compound & space group & system & method & density of states N(E) averaged over approximately E_F ± 0.2 eV [states/eV per atom] \\
\hline
Ba2Y2Bi2S & I4/mmm & (100) surface, 10.3 Å film & rev-vdW-DF2 & 1.036 \\